Computed values

## P-substituted SiGe (F-43m, Ge-site dopant fraction 6.25%, dopant concentration 1.5×10²¹ cm⁻³), periodically doped ordered alloy, neutral impurities, r2SCAN cell parameters from before doping, excluding SOC
r2SCAN results
remark: not checked against measurements; the sampled k-points may miss some valleys
electron Fermi energy (EF − Ec) with the donors replaced by host atoms and their electrons compensated by jellium: 0.361 eV